Computed values

| compound | system | method | distance from the Na atom to its nearest neighbour, Si (charge +2) [Å] | displacement of the Na atom from the lattice site (charge +2) [Å] |
|---|---|---|---|---|
| diamond cubic Si | Na_Si defect | HSE | 2.74 | 0.42 |